First-principles data

At the TASK level, the Ga_Si defect near the interface of SiO2 with the polar faces of Al0.25Ga0.75N (interface 1, a-SiO2 on the metal face of Al0.25Ga0.75N(0001), 2.3 Å into the SiO2, site coordinated by 4 O) (remark: one site in one model; shallow levels aren't counted) shows a stable charge across the gap of Al0.25Ga0.75N of -1 e. At the HISS level, a •N≡Si2Al dangling bond with an added H, near the interface of Si3N4 on polar-face Al0.25Ga0.75N (Al0.25Ga0.75N(0001) metal face/a-Si3N4 interface 1, 1.1 Å into the Si3N4) (remark: one site in one model; shallow levels aren't counted; a lower structure may be missing) shows a stable charge across the gap of Al0.25Ga0.75N of 0.00 e.